Computed values

ZnAl2GeN4 in I-42m, Bi substituting for Zn, 1 in 5
functional: r2SCAN+D3(BJ)
remark: doubtful
total spin magnetic moment of the cell: 0.426 Bohr magnetons
maximum local spin moment: 0.038 Bohr magnetons

Ba2In5Al3 in P-4m2, #115
functional: PET-OMAD-S (machine-learned potential)
elastic constant C44: 4.23 GPa
Poisson's ratio (Voigt–Reuss–Hill average): 0.391

Ge2HfTiO6 in R3m, #160
functional: MACE-MPA-0 (machine-learned potential)
volume: 13.7 Å^3/atom

IrTe5(010) slab in C2/m, #12, d_slab = 8.1 Å
functional: PBEsol
mean density of states in a window of roughly ±0.2 eV centred on EF: 0.621 states/eV per atom

ScFeGe in I4/mmm, #139
functional: PBEsol
net magnetic moment μ: 0.08 μB/atom

1T-titanium ditelluride in P-3m1, #164, two-dimensional structure, 1 monolayer
functional: PBEsol
remark: doubtful: it includes the strain energy of another functional's geometry
formation energy from the elements: -0.66 eV per atom

tungsten diarsenide (WAs2) in C2/m, #12, Te_As center (6-fold site), on 1 of 24 sublattice sites
functional: PBEsol
mean density of states in a window of roughly ±0.4 eV centred on EF: 0.418 states/eV per atom

Fr2Ag4Cu2TeS3 in Cm, #8
functional: PBEsol
harmonic mean of the directional hole effective masses: 0.593 m_0
alloy formation enthalpy from the C2/m parent compounds FrAg2CuTe2 and FrAg2CuS2: 5.222 meV/atom

SbSe2 in R-3m, #166, two-dimensional structure, 4-layer stack
functional: LDA
mean density of states in a window of roughly ±0.2 eV centred on EF: 0.592 states/eV per atom

HfPdIn(10-10) slab in P-62m, #189, d_slab = 19.7 Å
functional: PET-OMAD-S (machine-learned potential)
specific surface energy: 1.69 J m-2

SnAu2F8 in P-1, #2, two-dimensional structure, 2-layer stack
functional: rVV10
conduction band minimum below the vacuum level: 7.55 eV

Ca2Ag(100) slab in I4/mcm, #140, d_slab = 14.8 Å
functional: PET-OMAD-S (machine-learned potential)
specific surface energy: 0.60 J m-2

Zr6PtSb2 in P31m, #157, Ga_Sb center, on 1 of 12 sublattice sites
functional: PBEsol
substitution energy: 0.90 eV

Ga3BN2As2 in Cm, #8, V_As[0] center (next to 2 B and 2 Ga), 32-site supercell
functional: HSE06
mean density of states in a window of roughly ±0.4 eV centred on EF: 0.099 states/eV per atom

Na5HCl4 in R-3m, #166
functional: r2SCAN-L
remark: doubtful: it includes the strain energy of another functional's geometry
formation energy from the elements: -1.66 eV per atom

Mg2CdZnSe4(010) slab in Cm, #8, d_slab = 10.4 Å
functional: r2SCAN
specific surface energy: 0.41 J m-2

SrNi4Sn2(101) slab in I4/mcm, #140, d_slab = 5.5 Å
functional: r2SCAN
workfunction: 3.63 eV

Sb4Se3Te3, V_Sb[0] center (site 1 of 4) in a sheet, vs. pure elements, 20 atoms/cell
functional: PBEsol
E_f: 1.77 eV

Ti5Ru(110) slab in P4/mmm, #123, d_slab = 4.3 Å
functional: PBEsol
workfunction: 4.19 eV

Sr2RuGa3(10-10) slab in P63/mmc, #194, d_slab = 14.9 Å
functional: PBEsol
mean density of states in a window of roughly ±0.2 eV centred on EF: 0.586 states/eV per atom

Hf2Ti2S5Se3 in P3m1, #156
functional: r2SCAN+D3(BJ)
length of lattice vector a: 3.575 Å
unit cell dimension c: 23.63 Å

Mg3MnN3 in Cmcm, #63, P_N center (6-fold site), on 1 of 12 sublattice sites
functional: HSE06
calculated widest band gap in the vicinity of the Fermi level: 1.315 eV
calculated gap between the highest occupied and lowest unoccupied levels: 1.315 eV
total spin magnetic moment of the cell: 0.000 Bohr magnetons
maximum local spin moment: 1.879 Bohr magnetons

UWB4 in Cmmm, #65
functional: PBEsol
mean density of states in a window of roughly ±0.4 eV centred on EF: 0.806 states/eV per atom
electron spin polarization in an energy window around EF: 12.68 %

Ti2NbPd8 in P-1, #2, Au_Pd center (site 1 of 4), on 1 of 24 sublattice sites
functional: BEEF-vdW
remark: doubtful: it includes the strain energy of another functional's geometry
substitution energy: 0.28 eV